At the hybrid DFT (HSE06) level, Rb₃LiPd₂O₄ in P2/m, monoclinic shows a calculated energy gap of 2.5 eV.

According to r2SCAN+rVV10, rock-salt SrS in Fm-3m has a rigidity modulus of 36 GPa and a Young's modulus of elasticity of 89 GPa.

According to r2SCAN+D4, LiOH·2H₂O in P1, triclinic has a magnetization M of 0.0 μB per atom.

At the r2SCAN+U level, FeSnF₄ in I4, tetragonal shows a formation energy per atom of -2.3 eV/atom.